Calculated properties

gaseous POCl3, name: phosphoryl chloride | binary-encounter-Bethe (BEB) theory on G0W0 levels//ωB97X-D3(BJ) (remark: not checked against measurements) | rate coefficient for ionization by electron impact (Maxwell–Boltzmann distribution, k_BT_e = 2 eV): 1.4e-16 m³/s | rate coefficient for ionization by electron impact (Maxwell–Boltzmann distribution, k_BT_e = 3 eV): 1.7e-15 m³/s | rate coefficient for ionization by electron impact (Maxwell–Boltzmann distribution, k_BT_e = 5 eV): 1.4e-14 m³/s | rate coefficient for ionization by electron impact (Maxwell–Boltzmann distribution, k_BT_e = 10 eV): 8.4e-14 m³/s
gaseous SbH2I, name: dihydridoiodoantimony | binary-encounter-Bethe (BEB) theory on G0W0 levels//ωB97X-D3(BJ) (remark: not checked against measurements) | rate coefficient for ionization by electron impact (Maxwell–Boltzmann distribution, k_BT_e = 2 eV): 6.8e-16 m³/s | rate coefficient for ionization by electron impact (Maxwell–Boltzmann distribution, k_BT_e = 3 eV): 4.7e-15 m³/s | rate coefficient for ionization by electron impact (Maxwell–Boltzmann distribution, k_BT_e = 5 eV): 2.6e-14 m³/s | rate coefficient for ionization by electron impact (Maxwell–Boltzmann distribution, k_BT_e = 10 eV): 1.1e-13 m³/s
gaseous InCl3(thf), name: trichloro(tetrahydrofuran)indium | binary-encounter-Bethe (BEB) theory on G0W0 levels//ωB97X-D3(BJ) (remark: not checked against measurements) | rate coefficient for ionization by electron impact (Maxwell–Boltzmann distribution, k_BT_e = 2 eV): 4.6e-16 m³/s | rate coefficient for ionization by electron impact (Maxwell–Boltzmann distribution, k_BT_e = 3 eV): 4.4e-15 m³/s | rate coefficient for ionization by electron impact (Maxwell–Boltzmann distribution, k_BT_e = 5 eV): 3.2e-14 m³/s | rate coefficient for ionization by electron impact (Maxwell–Boltzmann distribution, k_BT_e = 10 eV): 1.7e-13 m³/s
gaseous CF2ClCF2Cl, name: 1,2-dichlorotetrafluoroethane | binary-encounter-Bethe (BEB) theory on G0W0 levels//ωB97X-D3(BJ) (remark: not checked against measurements) | rate coefficient for ionization by electron impact (Maxwell–Boltzmann distribution, k_BT_e = 2 eV): 8.6e-17 m³/s | rate coefficient for ionization by electron impact (Maxwell–Boltzmann distribution, k_BT_e = 3 eV): 1.1e-15 m³/s | rate coefficient for ionization by electron impact (Maxwell–Boltzmann distribution, k_BT_e = 5 eV): 1e-14 m³/s | rate coefficient for ionization by electron impact (Maxwell–Boltzmann distribution, k_BT_e = 10 eV): 6.8e-14 m³/s
gaseous W(C2Me2)(CO)4, name: (2-butyne)tetracarbonyltungsten | binary-encounter-Bethe (BEB) theory on G0W0 levels//ωB97X-D3(BJ) (remark: not checked against measurements) | rate coefficient for ionization by electron impact (Maxwell–Boltzmann distribution, k_BT_e = 2 eV): 1.3e-15 m³/s | rate coefficient for ionization by electron impact (Maxwell–Boltzmann distribution, k_BT_e = 3 eV): 7.8e-15 m³/s | rate coefficient for ionization by electron impact (Maxwell–Boltzmann distribution, k_BT_e = 5 eV): 4.2e-14 m³/s | rate coefficient for ionization by electron impact (Maxwell–Boltzmann distribution, k_BT_e = 10 eV): 2e-13 m³/s
gaseous MnCp(CO)(OH2), name: aqua(carbonyl)(cyclopentadienyl)manganese | binary-encounter-Bethe (BEB) theory on G0W0 levels//ωB97X-D3(BJ) (remark: not checked against measurements; a ground state's spin is unsure) | rate coefficient for ionization by electron impact (Maxwell–Boltzmann distribution, k_BT_e = 2 eV): 1.5e-15 m³/s | rate coefficient for ionization by electron impact (Maxwell–Boltzmann distribution, k_BT_e = 3 eV): 7.5e-15 m³/s | rate coefficient for ionization by electron impact (Maxwell–Boltzmann distribution, k_BT_e = 5 eV): 3.6e-14 m³/s | rate coefficient for ionization by electron impact (Maxwell–Boltzmann distribution, k_BT_e = 10 eV): 1.6e-13 m³/s
gaseous YCl3(py), name: trichloro(pyridine)yttrium | binary-encounter-Bethe (BEB) theory on G0W0 levels//ωB97X-D3(BJ) (remark: not checked against measurements) | rate coefficient for ionization by electron impact (Maxwell–Boltzmann distribution, k_BT_e = 2 eV): 6.5e-16 m³/s | rate coefficient for ionization by electron impact (Maxwell–Boltzmann distribution, k_BT_e = 3 eV): 5.8e-15 m³/s | rate coefficient for ionization by electron impact (Maxwell–Boltzmann distribution, k_BT_e = 5 eV): 3.8e-14 m³/s | rate coefficient for ionization by electron impact (Maxwell–Boltzmann distribution, k_BT_e = 10 eV): 2e-13 m³/s
gaseous SiF2Br, name: bromodifluorosilyl radical | binary-encounter-Bethe (BEB) theory on G0W0 levels//ωB97X-D3(BJ) (remark: not checked against measurements) | rate coefficient for ionization by electron impact (Maxwell–Boltzmann distribution, k_BT_e = 2 eV): 1.6e-16 m³/s | rate coefficient for ionization by electron impact (Maxwell–Boltzmann distribution, k_BT_e = 3 eV): 1.4e-15 m³/s | rate coefficient for ionization by electron impact (Maxwell–Boltzmann distribution, k_BT_e = 5 eV): 1e-14 m³/s | rate coefficient for ionization by electron impact (Maxwell–Boltzmann distribution, k_BT_e = 10 eV): 5.5e-14 m³/s
gaseous IrCp(vtms)(CO), name: carbonyl(cyclopentadienyl)(vinyltrimethylsilane)iridium | binary-encounter-Bethe (BEB) theory on Hartree-Fock orbitals with an ωB97M-V threshold (remark: not checked against measurements) | rate coefficient for ionization by electron impact (Maxwell–Boltzmann distribution, k_BT_e = 2 eV): 1.2e-15 m³/s | rate coefficient for ionization by electron impact (Maxwell–Boltzmann distribution, k_BT_e = 3 eV): 7.9e-15 m³/s | rate coefficient for ionization by electron impact (Maxwell–Boltzmann distribution, k_BT_e = 5 eV): 4.7e-14 m³/s | rate coefficient for ionization by electron impact (Maxwell–Boltzmann distribution, k_BT_e = 10 eV): 2.4e-13 m³/s
gaseous AlCl2(AsH3), name: (arsine)dichloroaluminium | binary-encounter-Bethe (BEB) theory on G0W0 levels//ωB97X-D3(BJ) (remark: not checked against measurements) | rate coefficient for ionization by electron impact (Maxwell–Boltzmann distribution, k_BT_e = 2 eV): 7.2e-16 m³/s | rate coefficient for ionization by electron impact (Maxwell–Boltzmann distribution, k_BT_e = 3 eV): 4.8e-15 m³/s | rate coefficient for ionization by electron impact (Maxwell–Boltzmann distribution, k_BT_e = 5 eV): 2.8e-14 m³/s | rate coefficient for ionization by electron impact (Maxwell–Boltzmann distribution, k_BT_e = 10 eV): 1.3e-13 m³/s
gaseous Ti(NHMe)4, name: tetrakis(methylamido)titanium | binary-encounter-Bethe (BEB) theory on G0W0 levels//ωB97X-D3(BJ) (remark: not checked against measurements) | rate coefficient for ionization by electron impact (Maxwell–Boltzmann distribution, k_BT_e = 2 eV): 1.3e-15 m³/s | rate coefficient for ionization by electron impact (Maxwell–Boltzmann distribution, k_BT_e = 3 eV): 8.1e-15 m³/s | rate coefficient for ionization by electron impact (Maxwell–Boltzmann distribution, k_BT_e = 5 eV): 4.5e-14 m³/s | rate coefficient for ionization by electron impact (Maxwell–Boltzmann distribution, k_BT_e = 10 eV): 2.1e-13 m³/s
gaseous RhCp(CO)(thf), name: carbonyl(cyclopentadienyl)(tetrahydrofuran)rhodium | binary-encounter-Bethe (BEB) theory on G0W0 levels//ωB97X-D3(BJ) (remark: not checked against measurements) | rate coefficient for ionization by electron impact (Maxwell–Boltzmann distribution, k_BT_e = 2 eV): 2.5e-15 m³/s | rate coefficient for ionization by electron impact (Maxwell–Boltzmann distribution, k_BT_e = 3 eV): 1.3e-14 m³/s | rate coefficient for ionization by electron impact (Maxwell–Boltzmann distribution, k_BT_e = 5 eV): 6.3e-14 m³/s | rate coefficient for ionization by electron impact (Maxwell–Boltzmann distribution, k_BT_e = 10 eV): 2.7e-13 m³/s
gaseous Ga(allyl)Me2, name: (allyl)dimethylgallium | binary-encounter-Bethe (BEB) theory on G0W0 levels//ωB97X-D3(BJ) (remark: not checked against measurements) | rate coefficient for ionization by electron impact (Maxwell–Boltzmann distribution, k_BT_e = 2 eV): 5.7e-16 m³/s | rate coefficient for ionization by electron impact (Maxwell–Boltzmann distribution, k_BT_e = 3 eV): 4.2e-15 m³/s | rate coefficient for ionization by electron impact (Maxwell–Boltzmann distribution, k_BT_e = 5 eV): 2.6e-14 m³/s | rate coefficient for ionization by electron impact (Maxwell–Boltzmann distribution, k_BT_e = 10 eV): 1.3e-13 m³/s
gaseous PEt2, name: diethylphosphorus | binary-encounter-Bethe (BEB) theory on G0W0 levels//ωB97X-D3(BJ) (remark: not checked against measurements) | rate coefficient for ionization by electron impact (Maxwell–Boltzmann distribution, k_BT_e = 2 eV): 6e-16 m³/s | rate coefficient for ionization by electron impact (Maxwell–Boltzmann distribution, k_BT_e = 3 eV): 4.2e-15 m³/s | rate coefficient for ionization by electron impact (Maxwell–Boltzmann distribution, k_BT_e = 5 eV): 2.5e-14 m³/s | rate coefficient for ionization by electron impact (Maxwell–Boltzmann distribution, k_BT_e = 10 eV): 1.2e-13 m³/s
gaseous AlMe(dmae), name: (2-dimethylaminoethoxo)(methyl)aluminium | binary-encounter-Bethe (BEB) theory on G0W0 levels//ωB97X-D3(BJ) (remark: not checked against measurements) | rate coefficient for ionization by electron impact (Maxwell–Boltzmann distribution, k_BT_e = 2 eV): 1.4e-15 m³/s | rate coefficient for ionization by electron impact (Maxwell–Boltzmann distribution, k_BT_e = 3 eV): 7.3e-15 m³/s | rate coefficient for ionization by electron impact (Maxwell–Boltzmann distribution, k_BT_e = 5 eV): 3.6e-14 m³/s | rate coefficient for ionization by electron impact (Maxwell–Boltzmann distribution, k_BT_e = 10 eV): 1.6e-13 m³/s
gaseous FeCl2(CO)2, name: dicarbonyldichloroiron | binary-encounter-Bethe (BEB) theory on G0W0 levels//ωB97X-D3(BJ) (remark: not checked against measurements) | rate coefficient for ionization by electron impact (Maxwell–Boltzmann distribution, k_BT_e = 2 eV): 3.3e-16 m³/s | rate coefficient for ionization by electron impact (Maxwell–Boltzmann distribution, k_BT_e = 3 eV): 2.8e-15 m³/s | rate coefficient for ionization by electron impact (Maxwell–Boltzmann distribution, k_BT_e = 5 eV): 1.9e-14 m³/s | rate coefficient for ionization by electron impact (Maxwell–Boltzmann distribution, k_BT_e = 10 eV): 1e-13 m³/s
gaseous CoF(CO)2, name: dicarbonylfluorocobalt | binary-encounter-Bethe (BEB) theory on G0W0 levels//ωB97X-D3(BJ) (remark: not checked against measurements) | rate coefficient for ionization by electron impact (Maxwell–Boltzmann distribution, k_BT_e = 2 eV): 1.9e-16 m³/s | rate coefficient for ionization by electron impact (Maxwell–Boltzmann distribution, k_BT_e = 3 eV): 1.5e-15 m³/s | rate coefficient for ionization by electron impact (Maxwell–Boltzmann distribution, k_BT_e = 5 eV): 1e-14 m³/s | rate coefficient for ionization by electron impact (Maxwell–Boltzmann distribution, k_BT_e = 10 eV): 5.9e-14 m³/s
gaseous PbCl4, name: lead tetrachloride | binary-encounter-Bethe (BEB) theory on G0W0 levels//ωB97X-D3(BJ) (remark: not checked against measurements; too low, as an outer core shell is left out) | rate coefficient for ionization by electron impact (Maxwell–Boltzmann distribution, k_BT_e = 2 eV): 2.5e-16 m³/s | rate coefficient for ionization by electron impact (Maxwell–Boltzmann distribution, k_BT_e = 3 eV): 2.7e-15 m³/s | rate coefficient for ionization by electron impact (Maxwell–Boltzmann distribution, k_BT_e = 5 eV): 2.1e-14 m³/s | rate coefficient for ionization by electron impact (Maxwell–Boltzmann distribution, k_BT_e = 10 eV): 1.2e-13 m³/s
gaseous Sc(NH2)(NEtMe)2, name: amidobis(ethylmethylamido)scandium | binary-encounter-Bethe (BEB) theory on Hartree-Fock orbitals with an ωB97M-V threshold (remark: not checked against measurements) | rate coefficient for ionization by electron impact (Maxwell–Boltzmann distribution, k_BT_e = 2 eV): 9.9e-16 m³/s | rate coefficient for ionization by electron impact (Maxwell–Boltzmann distribution, k_BT_e = 3 eV): 6.5e-15 m³/s | rate coefficient for ionization by electron impact (Maxwell–Boltzmann distribution, k_BT_e = 5 eV): 3.7e-14 m³/s | rate coefficient for ionization by electron impact (Maxwell–Boltzmann distribution, k_BT_e = 10 eV): 1.9e-13 m³/s
gaseous Sb(SiH3), name: (silyl)antimony | binary-encounter-Bethe (BEB) theory on G0W0 levels//ωB97X-D3(BJ) (remark: not checked against measurements) | rate coefficient for ionization by electron impact (Maxwell–Boltzmann distribution, k_BT_e = 2 eV): 7.5e-16 m³/s | rate coefficient for ionization by electron impact (Maxwell–Boltzmann distribution, k_BT_e = 3 eV): 4.7e-15 m³/s | rate coefficient for ionization by electron impact (Maxwell–Boltzmann distribution, k_BT_e = 5 eV): 2.4e-14 m³/s | rate coefficient for ionization by electron impact (Maxwell–Boltzmann distribution, k_BT_e = 10 eV): 9.8e-14 m³/s
gaseous MoH4, name: molybdenum tetrahydride | binary-encounter-Bethe (BEB) theory on G0W0 levels//ωB97X-D3(BJ) (remark: not checked against measurements) | rate coefficient for ionization by electron impact (Maxwell–Boltzmann distribution, k_BT_e = 2 eV): 2.7e-16 m³/s | rate coefficient for ionization by electron impact (Maxwell–Boltzmann distribution, k_BT_e = 3 eV): 2.2e-15 m³/s | rate coefficient for ionization by electron impact (Maxwell–Boltzmann distribution, k_BT_e = 5 eV): 1.4e-14 m³/s | rate coefficient for ionization by electron impact (Maxwell–Boltzmann distribution, k_BT_e = 10 eV): 6.4e-14 m³/s
gaseous SiH(NEt2), name: (diethylamido)hydridosilicon | binary-encounter-Bethe (BEB) theory on G0W0 levels//ωB97X-D3(BJ) (remark: not checked against measurements) | rate coefficient for ionization by electron impact (Maxwell–Boltzmann distribution, k_BT_e = 2 eV): 7.2e-16 m³/s | rate coefficient for ionization by electron impact (Maxwell–Boltzmann distribution, k_BT_e = 3 eV): 4.9e-15 m³/s | rate coefficient for ionization by electron impact (Maxwell–Boltzmann distribution, k_BT_e = 5 eV): 2.8e-14 m³/s | rate coefficient for ionization by electron impact (Maxwell–Boltzmann distribution, k_BT_e = 10 eV): 1.4e-13 m³/s
gaseous BCl3(NMe3), name: trichloro(trimethylamine)boron | binary-encounter-Bethe (BEB) theory on G0W0 levels//ωB97X-D3(BJ) (remark: not checked against measurements) | rate coefficient for ionization by electron impact (Maxwell–Boltzmann distribution, k_BT_e = 2 eV): 4.8e-16 m³/s | rate coefficient for ionization by electron impact (Maxwell–Boltzmann distribution, k_BT_e = 3 eV): 4.3e-15 m³/s | rate coefficient for ionization by electron impact (Maxwell–Boltzmann distribution, k_BT_e = 5 eV): 3e-14 m³/s | rate coefficient for ionization by electron impact (Maxwell–Boltzmann distribution, k_BT_e = 10 eV): 1.6e-13 m³/s
gaseous GeMe2(OH)2, name: dihydroxydimethylgermane | binary-encounter-Bethe (BEB) theory on G0W0 levels//ωB97X-D3(BJ) (remark: not checked against measurements) | rate coefficient for ionization by electron impact (Maxwell–Boltzmann distribution, k_BT_e = 2 eV): 1.8e-16 m³/s | rate coefficient for ionization by electron impact (Maxwell–Boltzmann distribution, k_BT_e = 3 eV): 1.9e-15 m³/s | rate coefficient for ionization by electron impact (Maxwell–Boltzmann distribution, k_BT_e = 5 eV): 1.5e-14 m³/s | rate coefficient for ionization by electron impact (Maxwell–Boltzmann distribution, k_BT_e = 10 eV): 8.5e-14 m³/s